Calculated properties

Compound & Space group & Case & Method & Remark & Result \\
\hline
Ba6CoIn2Ta3O18 & R-3m & (10-17) surface, no spin & r2SCAN+rVV10 & may be polar & surface energy σ 1.42 J/m² \\
orthorhombic Cs$_{2}$CdGeTe$_{4}$ & Fddd & (001) slab & r2SCAN+rVV10 & - & surface energy σ 0.12 J/m² \\
ZnSc$_{2}$B$_{6}$ & P6/mmm & spin-orbit: if heavy & phonons alone in r2SCAN, at 300 K & - & electron-phonon resistivity ρ$_{e}$-ph at T = 300 K 19.00 uOhm cm; electron MFP at 300 K (r²SCAN, incl. SOC correction if any) 10.3 nm \\
hexagonal BiPd$_{3}$Te$_{2}$ & P6$_{3}$/mmc & wavelength: 1000, thickness: 10 & r²SCAN & - & minimum ħω_p over polarizations 5.01 eV; principal plasma energy ratio ħω_p,mid/ħω_p,max 1; reflectivity R(λ = 1000 nm) 82 %; negative of the ratio of the real to the imaginary part of the permittivity at 1000 nm 1.31; CIE L* 84; color coordinate a* 2 \\
cubic LiNiGa$_{2}$ & Fm$\bar{3}$m & - & r²SCAN & - & bulk resistivity at room temperature 7.2 uOhm cm \\
monoclinic GaRh$_{3}$O$_{6}$ & Pc & temperature: 900, bands: hse06, carriers: electrons, doping: 19 & strained cells' levels (r2SCAN, without spin-orbit coupling) & - & electron deformation potential 5.4 eV \\
Ba4Zn4Sn18Ge & I-43m & temperature: 600, bands: hse06, carriers: holes, doping: 19 & phonons at Γ and the response to a field (r2SCAN) & - & total (electronic + ionic) dielectric constant passed to AMSET 39.1; effective polar optical phonon energy ħω_po 8 meV \\
orthorhombic Y$_{3}$Ni$_{2}$Be$_{3}$Si$_{3}$ & Imm2 & - & r²SCAN & the magnetic order is undecided & maximum atomic magnetic moment μ$_{max}$ 0.31 μ_B; J$_{s}$ 0.04 T; spin polarization ratio at the Fermi energy (absolute value) 4 %; energy by which FM order is favored over the best competing order 0.0 meV per magnetic atom \\
GaZrNbO6 & I-4 & - & r²SCAN & - & theoretical minimum vertical gap between the valence and conduction bands 2.91 eV \\
CsInBr4 & Pnma & - & r2SCAN+rVV10 & - & theoretical band gap 3.47 eV \\
monoclinic AgCuHgZnBr$_{6}$ & C2 & - & HSE & - & maximum IR mode intensity calculated with HSE06 89 km/mol per formula unit; total IR intensity per unit volume (HSE06) 2.33 km/mol per Å³; fraction of the total IR intensity in the strongest line (HSE06) 12 % \\
orthorhombic Li$_{5}$Sc$_{2}$TaSb$_{16}$O$_{32}$ & C222 & - & Meep, on r2SCAN+rVV10 with the gap of HSE06 & - & wire-grid polarisation extinction ratio for 193 nm light 45.3 dB; transmission of the wire grid at 193 nm 28 % \\